| Compound | Symmetry | System | Method | Remark | Result |
|---|---|---|---|---|---|
| silanol-terminated SiO$_2$ (α-cristobalite, (101) face) with 4.9 single ≡Si–OH sites per nm² | - | surface O atom (bonded to Si, and to Al of the adsorbate; 0.3 Å below the adsorbate-free surface's top heavy atom) beside the adsorbed product of the step O-AlEt2* + O3 → O-AlEt(CH2CH2-OOOH)* (earlier: AlEt3 monomer binds at O-H and loses Et as C2H6), areal coverage of 0.61 per square nanometer | r2SCAN ΔSCF on r2SCAN+rVV10 geometries | its lab check passed, but had no case like this; the product may have lower forms | BE(O 1s) relative to E$_{vac}$ of the surface prior to adsorption (single-line experimental calibration) 536.73 eV; O 1s binding energy shift relative to the substrate peak -1.24 eV; ΔBE_initial(O 1s) vs. substrate peak -1.04 eV; final-state component of the O 1s CLS (referenced to the substrate line) -0.20 eV |
| amorphous indium gallium zinc oxide with an atomic ratio of In:Ga:Zn = 1:1:2 | - | Ga atom (bonded to 4 O; 2.67 Å from the defect) at an O vacancy holding one H (charge +1; as H on metal; the missing O was bonded to 1 Ga and 3 Zn; nearest metals Zn at 1.8 Å, Zn at 1.8 Å, Zn at 2.2 Å, Ga at 2.7 Å and Zn at 3.3 Å) | DFT (r2SCAN) | such values missed their lab check; a learned potential made the glass | ⁷¹Ga NMR quadrupolar coupling parameter C_Q -24.2 MHz; EFG asymmetry parameter η 0.56 |
| polar orthorhombic (Pca21) HfO$_2$ with La on 6.25% of the cation sites and compensating vacancies on 1.56% of the O sites | - | lattice-matched to the polar phase's (001) plane under -3% biaxial strain, own minimum-energy orientation, cation disorder from a single Hf$_{30}$La$_2$O$_{63}$ SQS | HSE06 on r2SCAN+rVV10 geometries | not checked against measurements | highest occupied level relative to that of the polar Pca2_1 film, aligned at the anions -0.11 eV; conduction band edge relative to that of the polar Pca21 film, with levels aligned at the anions -0.23 eV |
| chlorine-passivated Ge(100)-2×1 surface with one chlorine atom on each dimer atom | - | etch step (*Ge)GeCl3 + HF(g) → *GeH + GeCl3F(g) (HF breaking the last Ge-Ge back bond; once the site has reacted with 2 Cl2), 1.28 nm² surface cell | HSE06-D3(BJ)//r2SCAN+rVV10 | not checked against measurements; includes the strain of a crowded layer; may include the relief of strain in an etched pit | ΔE$_{rxn}$ with reactants and products at infinite separation -1.14 eV |
| the reaction Ru(Me-amd)2(CO)2* → Ru(CH3NC(CH3)NCH2)(Me-amd)(CO)2* + H* on Ru(10-15) | - | Me-amd: N,N'-dimethylacetamidinate | harmonic transition-state theory on RPBE//rev-vdW-DF2 | DFT didn't follow the whole path | common logarithm of the reaction probability per molecule striking the surface from the gas at 300 °C -1.8 |
| rhodium silicide | Pnma | Ag at an interstitial site | PBEsol on r2SCAN geometries | not checked against measurements; it pushes an atom of Rh off its site | dissolution energy of Ag, referenced to bulk Ag 4.09 eV |
| bare Cu(111) | - | surface Cu atom (bonded to 9 Cu, and to Pt of the adsorbate; 0.1 Å above the adsorbate-free surface's top heavy atom; one of 3 alike) beside the adsorbed product of the step Pt(MeCp)Me3 → Pt(MeCp)Me2* + Me*, coverage 1.14 per nm² | r2SCAN ΔSCF on r2SCAN+rVV10 geometries | its lab check passed, but had no case like this; the product may have lower forms | Cu 2p3/2 BE (vs. E$_F$, one-point calibration to experiment) 932.50 eV; Cu 2p3/2 binding energy shift relative to the substrate peak -0.31 eV; ΔBE_initial(Cu 2p3/2) vs. substrate peak -0.36 eV; final-state component of the Cu 2p3/2 CLS (referenced to the substrate line) 0.05 eV |
| rhombohedral perovskite LAO | - | Mg-H pair ($\mathrm{Mg_{Al}}$–$\mathrm{H_{i}}$), charge-state-specific ground-state geometry | DFT (r2SCAN) | not checked against measurements | transition level (0/−2) above E$_v$ 3.61 eV |
| amorphous oxide of In and Ga in the atomic ratio 3:1 | - | In atom (bonded to 5 O; 3.96 Å from the defect) at an O vacancy (charge +2; the missing O was bonded to 3 In and 1 Ga; nearest metals In at 1.9 Å, In at 2.2 Å, Ga at 2.4 Å, In at 2.6 Å and In at 3.3 Å) | DFT (r2SCAN) | not checked against measurements; a learned potential made the glass; without the cell's charged background, about 0.2 eV higher per unit of positive charge; with the core hole its sign may differ | initial-state In 1s core-level binding energy shift relative to the In average in the defect-free film 0.34 eV; initial-state contribution to the In 1s binding energy shift, referenced to the same atom with no defect present 0.12 eV |
| gas-phase proton-transfer reaction Al(CH$_3$)(OH)$_2$ + H$_2$O → Al(OH)$_3$ + CH$_4$ | - | - | r2SCAN-D4//ωB97X-D3(BJ) | the same calculation in ωB97M-V missed its lab check on activation energies | singlet TS enthalpy relative to isolated reactants (T = 298 K) -22.6 kJ mol⁻¹ |
| hydroxylated monoclinic ZrO2(001), with 7.5 bridging OH per nm² | - | C atom (in C4H10AlO; bonded to 3 H and Al) of the adsorbed product of the step O-H* + AlMe2(OiPr) → O-AlMe(OiPr)* + CH4, coverage 0.93 per nm² | HSE06 ΔSCF on r2SCAN+rVV10 geometries | its lab check passed, but had no case like this; the product may have lower forms | BE(C 1s) relative to E$_{vac}$ of the surface prior to adsorption (single-line experimental calibration) 288.23 eV |
| the reaction CH3C(CH)CH2* → CH3CCH2* + CH* on Al/Cu-terminated η2-CuAl(001) (axes b < c < a) | - | - | r2SCAN+rVV10//rev-vdW-DF2 | the same calculation in rev-vdW-DF2 missed its lab check | energy barrier for the surface reaction from the adsorbed initial state 2.34 eV |
| pristine Ir(111) | - | ordered monolayer of the thiol C6H5F9S (R-SH → RS* + ½ H2, R = 1H,1H,2H,2H-perfluorohexyl), 2.24 molecules/nm², 1 per cell | rev-vdW-DF2 | not checked against measurements; a thicker slab probably binds a little more strongly | reaction energy per molecule relative to the uncoated surface and gas-phase molecules (negative = favorable) -2.18 eV; ΔE$_{rxn}$ per unit area (vs uncoated surface + gas, negative if exothermic) -4.9 eV/nm² |
| a-In-Zn-O (In:Zn = 1:5) containing an H_i defect | - | - | DFT (r2SCAN) | a learned potential made the glass; not checked against measurements; the RPA puts such levels lower in energy; some of its traps are shallow in r2SCAN, and may ionise in a larger cell | std. dev. of the charge-state transition level ε(+1/-1) over sites 0.18 eV; standard deviation over sites of the transition level ε(+1/-1), including any exothermic hop at each charge 0.22 eV |
| Al(N(CH3)2)(acac) adsorbed on Al/Ru-terminated RuAl(110) | - | acac: acetylacetonate | optB88-vdW//rev-vdW-DF2 | the same calculation in rev-vdW-DF2 missed its lab check | formation energy relative to Al(s), CH$_4$(g), H$_2$O(g), NH$_3$(g) and H$_2$(g) 2.31 eV |
| a-In-Sn-O (In:Sn = 1:1) containing an H_i defect | - | - | hybrid DFT (HSE06) | a learned potential made the glass; not checked against measurements; in r2SCAN it would probably ionise first at some sites; a larger cell would probably lower r2SCAN's barrier at some sites | std. dev. of the lowest single-hop energy barrier over sites, H migration among metal sites, charge state -1 0.33 eV |
| cubic Y2O3 | Ia-3 | F on O's site next to Hf on Y's site, charge -2, spin 1, on the Y site with 6 O at a mean 2.28 Å, about C1 symmetry, nucleus: Y with 6 O at 2.23 to 2.39 Å, 3.8 Å from the atom with the most spin | PBEsol on HSE06 geometries | hardly checked against measurements for such a metal; the orbital term is left out, and may be large; the isotropic part lacks core polarization | A$_{iso}$(⁸⁹Y) -11.5 MHz; A$_{dip}$(⁸⁹Y) (A∥ = A$_{iso}$ + 2A_dip) -1.35 MHz |
| monoclinic hafnia | - | F-Sc pair ($\mathrm{F_{O}}$–$\mathrm{Sc_{Hf}}$), charge -1, spin 1/2, on the O site with 3 Hf at a mean 2.08 Å, about C1 symmetry, nucleus: Sc with 6 O at 2.05 to 2.31 Å and 1 F at 2.19 Å, part of the defect, 4.21 Å from the atom with the most spin | PBEsol on HSE06 geometries | - | Voronoi spin population of the atom 0.002 electrons |
| bare Cu2O(111) | - | reaction WF6 → WF5* + F* (dissociative adsorption), 1.24 nm² supercell | transition-state theory on r2SCAN+rVV10 | this method missed its lab check on barriers; other bonds change too | base-10 log of the elementary-step rate constant, in s⁻¹, from the adsorbed initial state at 100 °C 11.0; base-10 log of the elementary-step rate constant, in s⁻¹, from the adsorbed initial state at 200 °C 11.3; base-10 log of the elementary-step rate constant, in s⁻¹, from the adsorbed initial state at 300 °C 11.6; base-10 log of the elementary-step rate constant, in s⁻¹, from the adsorbed initial state at 400 °C 11.8 |
| bare α-Al2O3(0001) | - | C atom (bonded to 3 H and N) of intact adsorbed HNEtMe, coverage 0.73 per nm² | HSE06 ΔSCF on r2SCAN+rVV10 geometries | - | BE(C 1s) relative to E$_{vac}$ of the surface prior to adsorption (single-line experimental calibration) 291.54 eV |
| gaseous Sb(vinyl)Cl2 | - | name: dichloro(vinyl)antimony | G0W0@ωB97X-D3(BJ)//ωB97X-D3(BJ) | - | ionization energy of occupied level 1, counted from the highest, degenerate levels grouped 9.9 eV |
| aqueous cleavage of the Si-O bond of Si-OH at a corner of the cage Si4O6, whose other corners bear H (a cluster model of SiO2) by HF | - | with 3 extra explicit water molecules and 1 M etchant, via an associative route | PBE0-D3(BJ)/SMD//B3LYP-D4 | this method missed its lab check | Gibbs energy ΔG of the Si–O bond-breaking transition state TS3 at 25 °C referenced to infinitely separated reactants 43.0 kJ mol⁻¹ |
| H-terminated 4H-SiC(0001) | - | reaction Cl(g) + H* → HCl(g) (abstraction by a radical) at a surface Si atom, 0.98 nm² supercell | HSE06-D3(BJ)//r2SCAN+rVV10 with a ωB97M-V cluster correction | not checked against measurements | reaction energy with reactants and products at infinite separation -0.44 eV; energy of reaction with all products still adsorbed, relative to the isolated reactants -0.63 eV; gaseous product desorption energy 0.18 eV |
| InGaZnO$_4$ (amorphous, low density, 4.75 g/cm³) | - | metal atom (of those within 4 Å) whose 1s level changes most at interstitial H (charge +1) | HSE06 ΔSCF on r2SCAN geometries | not checked against measurements; a learned potential made the glass; some sites aren't minima in HSE06; some sites include a lasting rearrangement of the glass | intersite spread in the chemical shift of the Zn 2p photoelectron binding energy (1σ, restricted to the 12 sites where that atom is Zn) 0.33 eV |
| the aqueous cleavage of the Ti-N bond of TiF3-NH2 (a cluster model of the oxidised surface of a nitride of Ti) by H3PO4 | - | 3 further explicit waters, etchant at 1 mol/L, a path on which the metal first binds the new group | ωB97M-V/SMD//B3LYP-D4 | this method missed its lab check; the metal has fewer neighbors than in many solids, so may react far more easily than its film; the metal may hold too few waters; ωB97M-V's barriers on metals are below measured ones | Gibbs free energy barrier at 25 °C (largest rise from the reactants or any preceding minimum) 50.6 kJ mol⁻¹; log10 of the reaction rate per bond in 1/s from the Eyring equation at 25 °C with 1 M etchant 3.9 |
| Ag at the Ir(111)/3C-SiC(111) coincidence interface with Si-terminated SiC | - | one solute atom per 0.77 nm², with SiC strained 1.9% and 1.9% to fit a 4:3 surface-cell match at 30° rotation | RPBE | not checked against measurements; an idealized interface, with no sites tried inside the SiC | min E$_{seg}$ vs. substitutional solute in bulk Ir (E$_{seg}$ < 0: segregation favored) -0.78 eV |
| structurally rearranged model of a-Si$_3$N$_4$ with F and NH species | - | one impact of a neutral 5 eV H atom, at normal incidence onto a 0 K slab, aimed 0.1 Å from the highest Si, flight line 0.69 Å from F (0.6 Å above the top) and 0.10 Å from Si (0.8 Å below the top), depth below the top host atom, heights above it negative | r2SCAN molecular dynamics | the total energy wasn't well conserved; one trajectory, not a mean; a learned potential made the glass | projectile KE after 54.1 fs 3.38 eV |
| rupture of the Si–N linkage of SiF$_3$–N(SiH$_3$)$_2$ (a molecular model of silicon nitride) on reaction with the F⁻ ion in water | - | with 4 extra explicit water molecules and 1 M etchant, via an associative route | r2SCAN-D4/SMD//B3LYP-D4 | this method missed its lab check; the change with temperature is unreliable; ωB97M-V's Si-N barriers are far below those from measured etch rates | log10 of the reaction rate per bond in 1/s from the Eyring equation at 80 °C with 1 M etchant 6.7 |
| one adsorbed Ta atom on an W(100) substrate | - | - | r2SCAN+rVV10 | this method missed its lab check on metal adatoms; the program warned about an electronic state; the slab's magnetism may be an artefact | atomic adsorption energy with respect to the isolated atom (negative means binding) -8.282 eV |
| GaP (F-43m) with Mg replacing 3.12% of the Ga atoms (7.7×10²⁰ cm⁻³) | - | neutral dopants in a periodic supercell, undoped r2SCAN lattice parameters, without SOC | LAK on r2SCAN geometries | not checked against measurements | scattering potential of the dopant for valence band holes (product of cell volume and r.m.s. matrix element, wave vector change 0.58 Å⁻¹, 0.27 eV from the band edge) 47 eV Å³ |
| gaseous B(SiH3)2 | - | name: bis(silyl)boron | G0W0@ωB97X-D3(BJ)//ωB97X-D3(BJ) | not checked against measurements | ionization energy of occupied level 7, counted from the highest, degenerate levels grouped 14.6 eV; ionization energy of occupied level 8, counted from the highest, degenerate levels grouped 18.1 eV; ionization energy of occupied level 9, counted from the highest, degenerate levels grouped 18.6 eV; ionization energy of occupied level 10, counted from the highest, degenerate levels grouped 18.9 eV |
| BN | F-43m | O on N's site next to interstitial H, charge +1, spin 1/2, about C3v symmetry, nucleus: O with 1 H at 1.14 Å and 3 B at 1.58 Å, part of the defect, 1.14 Å from the atom with the most spin | r2SCAN on HSE06 geometries | this charge is never the stable one | ¹⁷O quadrupole coupling constant 2.21 MHz; Voronoi spin population of the atom 0.229 electrons |